BaCo2Cl6 (space group P-31m) was studied in r²SCAN, where its formation enthalpy equals -1.53 eV atom⁻¹.